compound; space group; method; calculated energy band gap [eV]
In4GaP3Sb2; Imm2; GW (G0W0@r2SCAN); 0.5